In₃PAs₂ [Imm2], (010) surface, film thickness 12.7 Å / WC (remark: doubtful: it includes the strain energy of another functional's geometry) / surface energy 0.51 J/m2
In₄AlP₃As₂ [R3m] / PBE (remark: doubtful: it includes the strain energy of another functional's geometry) / formation energy -0.27 eV/atom
Zr₂NbMoC₄ [C2/m], (010) surface, film thickness 8.0 Å / PBE / density of states within about 0.2 eV of the Fermi level 0.396 states/eV per atom
Ga₄Se₃S [P3m1], Fe on the Ga site (Fe_Ga) (site 6 of 8), 1 out of 24 / PBE+D3(BJ) / lattice constant a 3.747 Å / lattice constant c 31.28 Å / mean distance from the doped site to its 4 nearest neighbours 2.308 Å / change in volume per atom -0.630 %
Ga₂TeSe [P-3m1], free-standing 2D crystal, 1 ML / PBE+D3(BJ) / cleavage energy 0.31 J/m2
B₅P₃As₂ [Imm2], S on the P site (S_P) (site 2 of 2), 1 out of 9 / r2SCAN / lattice constant a 3.286 Å / lattice constant b 16.36 Å / lattice constant c 4.626 Å / mean distance from the doped site to its 4 nearest neighbours 2.024 Å / change in volume per atom -0.004 %
InGaSSe [R3m], free-standing 2D crystal, N = 2 layers / r2SCAN+D3(BJ) (remark: doubtful) / ionization energy 6.44 eV
wurtzite GaN [P63mc], neutral N vacancy, 36-atom cell / PBE / mean outward shift of the defect site's first shell of neighbours -0.048 Å / largest shift of a host atom 0.051 Å
TiTaC₂ [R-3m], (10-10) surface, film thickness 4.5 Å / MACE-MPA-0 (machine-learned potential) / surface energy 3.69 J/m2
GeSi₅N₈ [Pm], C on the N site (C_N) (site 6 of 8), 1 out of 16 / PBEsol / net spin moment of the cell 1 μB / largest spin moment on one atom 0.341 μB
InF3 [R-3c], (11-20) surface, 13.5 Å film / LDA / electron affinity 7.24 eV
HfSiC₂ [P3m1], (11-20) surface, film thickness 5.0 Å / PBEsol / surface energy 1.87 J/m2
MgCdS₂ [P3m1], Te on the S site (Te_S) (next to 1 Cd and 3 Mg), 1 out of 18 / SCAN (remark: doubtful: it includes the strain energy of another functional's geometry) / substitution energy 1.35 eV
LuPd₃ [Pm-3m], neutral Lu-site vacancy (V_Lu), 32-atom host supercell, Lu-rich regime / MACE-MPA-0 (machine-learned potential) / formation energy 5.10 eV
PbSiGe₂ [R3m], neutral Ge-site vacancy (V_Ge) (next to 3 Pb and 1 Si), supercell of 28 atoms / MS2 / density of states within about 0.4 eV of the Fermi level 0.238 states/eV per atom
SnSi₇ [Pm], neutral Si-site vacancy (V_Si) (site 5 of 14), 32-atom host supercell, Sn-rich regime / r2SCAN (remark: doubtful: it includes the strain energy of another functional's geometry) / formation energy 2.52 eV